Simulation summary

[optB88-vdW//rev-vdW-DF2] AlF3 adsorbed on Mo(110) (remark: the same calculation in rev-vdW-DF2 missed its lab check): adsorption energy (negative values indicate binding) = -1.98 eV, formation energy relative to Al(s), HF(g) and H2(g) = -6.05 eV
[optB88-vdW//rev-vdW-DF2] chd adsorbed on Ir(111) precovered with 11.6 F per nm², 1.03 nm² cell, chd: 1,3-cyclohexadiene (remark: the same calculation in rev-vdW-DF2 missed its lab check on clean surfaces): adsorption energy (negative values indicate binding) = -3.01 eV, ΔE_ads relative to the clean surface (positive = weaker adsorption) = -0.62 eV
[rev-vdW-DF2//r2SCAN+rVV10] atomic N adsorbed on hydroxylated monoclinic HfO2(001), with 7.6 bridging OH per nm², coverage 0.95 per nm² (remark: not checked against measurements; a bond of the surface opens): E_ads (negative for stable adsorption) = -1.94 eV, adsorption energy E_ads, with ½ E(N2) as the adsorbate reference = 3.22 eV
[r2SCAN+rVV10] AlCl3 on an amorphous SiO2 surface with an Si-CH3 density of 4.1 nm⁻², non-dissociative adsorption, θ = 0.69 nm⁻² (remark: not checked against measurements; one small patch, and a learned potential made the glass; counts from the monomer, though the vapour can be largely dimers): E_ads (negative for stable adsorption) = -1.33 eV